WCdCa2O6 (space group P2_1/c, No. 14) by DD-r²SCANH with spin-orbit coupling → calculated energy gap 5.2 eV
ilmenite-type ZnGeO3 (space group R-3) by evGW0 from PBE → smallest direct gap from eigenvalue self-consistent GW0 5.23 eV
IrGa3SeS2 (space group Cm, No. 8) by HSE06 → calculated minimum direct energy gap 2.73 eV
AuLa (space group Cmcm, No. 63) by phonons alone in r²SCAN, at 300 K → electron MFP at 300 K from r²SCAN 7.5 nm
LaSr2N2Cl (space group P-3m1, No. 164) by r²SCAN → ε∞ 5.47, minimum optical phonon frequency at q = 0 -41 1/cm, top of the phonon spectrum at Γ with the LO–TO correction applied 469 1/cm
RbSb3Se5 (space group Pnma, No. 62) by r²SCAN+rVV10 → calculated energy gap 0.9 eV
YAgTe2 (space group P-421m) by r²SCAN+rVV10 → static dielectric constant 17
Ca5Sn2As6 (space group Pbam) by r²SCAN → V/N 26 Å3/atom